| Crystal | Symmetry | Case | Functional | Remark | Result | expt. |
|---|---|---|---|---|---|---|
| tetragonal Sr2Cu4SnGe3 | No. 115 | neutral missing Sn atom (v_Sn), 40-atom cell | r²SCAN | - | average outward relaxation of the first-neighbor shell around the defect -0.033 Å; max. displacement of host atoms 0.114 Å | - |
| orthorhombic Ta5W6Mo | No. 71 | (001) facet, 13.5 Å film | r²SCAN | - | D(E) averaged from about 0.2 eV below to about 0.2 eV above EF 0.680 states/eV per atom | - |
| trigonal AuCuSn2 | No. 164 | (10-10) facet, 3.7 Å film | LDA | doubtful: it includes the strain energy of another functional's geometry | specific surface energy 0.92 J/m^2 | - |
| trigonal Ti6Pb2O | No. 164 | Sn incorporated on the Pb sublattice (Sn_Pb), 1 in 6 | r²SCAN+SOC | - | substitutional energy -0.80 eV | - |
| orthorhombic IrNiCu2Al4 | No. 35 | neutral missing Ir atom (v_Ir), 32-atom cell | r²SCAN | - | average outward relaxation of the first-neighbor shell around the defect -0.040 Å; max. displacement of host atoms 0.117 Å | - |
| tetragonal AlSb | No. 136 | - | HSE06 | - | calculated band gap 1.33 eV | AlSb (F-43m): band gap 1.65 eV (300 K) |
| hexagonal Sr3RhN3 | No. 176 | - | vdW-DF-cx | - | D(E) averaged from about 0.4 eV below to about 0.4 eV above EF 0.625 states/eV per atom | - |
| orthorhombic Pt2Pd5Al | No. 55 | neutral missing Pd atom (v_Pd) (site 3 of 3), 32-atom cell, from the pure elements | r²SCAN+SOC | doubtful: it includes the strain energy of another functional's geometry | E_form 1.31 eV | - |
| orthorhombic AgNbSeS2 | No. 36 | - | SG4 | - | D(E) averaged from about 0.4 eV below to about 0.4 eV above EF 0.140 states/eV per atom | - |
| orthorhombic SeS | No. 19 | - | HSE06+D3(BJ) | - | calculated largest energy gap near the Fermi level 2.073 eV; calculated ε(lowest unoccupied) − ε(highest occupied) 2.073 eV | - |
| pyrite IrO2 | - | N incorporated on the O sublattice (N_O), 1 in 16 | vdW-DF-C09 | - | D(E) averaged from about 0.4 eV below to about 0.4 eV above EF 0.555 states/eV per atom | - |
| cubic ThIrBi | No. 216 | (110) facet, 9.6 Å film | mTASK | - | conduction band minimum below the vacuum level 2.69 eV | - |
| Fe5Ni6Ge | - | (001)-oriented film, about 10 Å thick (on the ordered crystal's own axes), with Co for the outermost Fe | PBEsol | - | calculated band gap 0.00 eV | - |
| cubic Ag4SnBi | No. 216 | In incorporated on the Bi sublattice (In_Bi), 1 in 4 | HSE06 | - | D(E) averaged from about 0.4 eV below to about 0.4 eV above EF 0.290 states/eV per atom | - |
| orthorhombic Ca2Cu2Ga | No. 71 | - | r²SCAN | - | cell length a 4.268 Å; b lattice parameter 5.353 Å; c 8.972 Å; density ρ 4.487 g/cm3; avg. NN distance rNN 2.738 Å; separation of the closest pair of atoms 2.526 Å | - |
| Ti5In2Sb | I4/mmm | (100) surface, 8.3 Å film | WC | - | D(E) averaged from about 0.2 eV below to about 0.2 eV above EF 1.120 states/eV per atom | - |
| tetragonal SrPd2InSi | No. 129 | - | OFR2 | - | D(E) averaged from about 0.2 eV below to about 0.2 eV above EF 0.568 states/eV per atom | - |
| monoclinic Nb12Al13Co | No. 10 | far pair | BEEF-vdW | - | D(E) averaged from about 0.4 eV below to about 0.4 eV above EF 0.602 states/eV per atom | - |
| rhombohedral MgPb3S2Se2 | No. 160 | - | PET-MAD-S 1.6 (machine-learned potential) | without LO-TO splitting | maximum zone-center phonon frequency (no LO-TO splitting) 282 cm-1 | - |
| orthorhombic BaSrTi2O6 | No. 44 | - | PBEsol | - | mean nearest-neighbour (NN) distance of strontium for a coordination number of 12 2.789 Å | - |
| orthorhombic YZn3 | No. 62 | (001) facet, 9.9 Å film | PBEsol | - | WF 3.31 eV | - |
| tetragonal SrRu2GeP | No. 107 | neutral Ge interstitial (Ge_i), 25-atom cell, from the pure elements | r²SCAN | - | E_form 3.40 eV | - |
| orthorhombic Ag7Cu | No. 65 | (100) facet, 7.8 Å film | optPBE-vdW | - | WF 4.48 eV | - |
| tetragonal Ta5W4Pt | No. 123 | (101) facet, 12.7 Å film | r²SCAN | - | avg. NN distance rNN 2.702 Å; slab thickness between the outermost nuclei 11.78 Å; separation of the closest pair of atoms 2.615 Å | - |